First-principles data

Compound  Symmetry  Functional  Formation energy [eV per atom]
V4Pd2C3  P-3m1  DFT (LDA)  -0.51